zinc-blende GaAs, W in an interstitial position, charge +1, spin 1/2, about C3v symmetry, nucleus: As with 4 Ga at 2.46 to 2.50 Å and 1 W at 2.89 Å, 2.89 Å from the atom with the most spin, mean of 3 alike / PBEsol on HSE06 geometries / eQV_zz/h at the ⁷⁵As nucleus 66.7 MHz / site spin magnetisation (Voronoi-cell integration) 0.004 electrons
diamond cubic Si, Se-As pair (Se_Si–As_Si), charge 0, spin 1/2, about C3v symmetry, nucleus: As with 3 Si at 2.38 Å, part of the defect, 4.05 Å from the atom with the most spin / r²SCAN on HSE06 geometries (remark: probably depends on the cell's size) / eQV_zz/h at the ⁷⁵As nucleus -95.5 MHz / site spin magnetisation (Voronoi-cell integration) 0.006 electrons
bixbyite In2O3, As substituting for O, charge +2, spin 1/2, about C1 symmetry, nucleus: As with 1 O at 1.79 Å and 3 In at 2.43 to 2.76 Å, part of the defect and with the most spin / PBEsol on HSE06 geometries (remark: this charge is never the stable one) / eQV_zz/h at the ⁷⁵As nucleus -265 MHz / site spin magnetisation (Voronoi-cell integration) 0.517 electrons